Computed values

1. threefold-coordinated oxygen vacancy adjacent to Mg in HfO2 at Δμ(O) = −2 eV: VASP (PBEsol, Makov-Payne) thermodynamic trap depth for the first electron 0.669 eV, structural relaxation energy associated with the first electron 1.03 eV, defect correlation energy U 0.572 eV, binding energy 1.79 eV